Task: estimate the r²SCAN+rVV10 result for orthorhombic Ba4NBr4F (No. 23).
Answer: magnetic moment per atom 0.00 μB/atom